Calculated properties

## Ag2Zn5Ga4 in C2/m
DFT-r2SCAN results
cell volume per atom: 17 Å^3/atom

## Sc12Ni6P in Im-3
DFT-r2SCAN results
interband part of Im ε(ω) at a photon energy of 0.5 eV: 27
interband part of Im ε(ω) at a photon energy of 0.75 eV: 58
interband part of Im ε(ω) at a photon energy of 1 eV: 39
interband part of Im ε(ω) at a photon energy of 1.25 eV: 30
interband part of Im ε(ω) at a photon energy of 1.5 eV: 21
interband part of Im ε(ω) at a photon energy of 2 eV: 20